First-principles data

Compound & Symmetry & Functional & Formation energy [eV/atom] \\
\hline
Ga$_2$SrYZn$_2$ & P$\bar{3}$m1 & r2SCAN meta-GGA & -0.57 \\